Computed values

According to r2SCAN+U, orthorhombic perovskite lanthanum chromite has a −ΔE_rxn with H2O(s) of 0.08 eV per molecule.
According to r2SCAN, BaLaAlSiO6 [F-43m, cubic] (remark: the crystal is unstable) has a −ΔE_rxn with H2O(s) of 1.32 eV per molecule.